Simulation summary

[r2SCAN] Rh2Co3 in R-3m, (10-11) surface, 6.7 Å film: surface formation energy = 2.37 J/m^2